PBEsol ΔSCF on r²SCAN geometries run on InGaZnO4 [P2/m, No. 10], Ir replacing Ga, Ga and Zn ordered in rows, charge +2, atom: Ga with 5 O at 1.86 to 2.39 Å, 3.2 Å from the defect (remark: such values missed their lab check, which had only other elements) finished: core-level Ga 2p binding-energy shift (relative to the perfect crystal) = 0.80 eV